Computed values

Q: What does r2SCAN molecular dynamics give for the recoil ejection of O from the surface of initially bare TiN(100), then modified (added O: 22.4 per nm²) (kick along the outward normal to the O atom, which has 2 O-Ti bonds to the surface and is outermost, 0.71 nm² cell at 0 K, one trajectory after a recoil of 9.905 eV)?
A: The force pulling the O atom back toward the surface at 5.1 fs is 6.16 eV/Å, the force pulling the O atom back toward the surface at 11.27 fs is 6.07 eV/Å, the force pulling the O atom back toward the surface at 18.16 fs is 2.68 eV/Å, the force pulling the O atom back toward the surface at 28.89 fs is 1.56 eV/Å, the force pulling the O atom back toward the surface at 42.97 fs is 0.80 eV/Å and the force pulling the O atom back toward the surface at 59.72 fs is 0.42 eV/Å.